Compound & Space group & Case & Method & Volume [Å³ per atom] \\
\hline
Ge$_3$SiO$_8$ & R$\bar{3}$ & ε_[1$\bar{1}$00] = -0.8%, uniaxial & GGA-PBEsol & 8.4 \\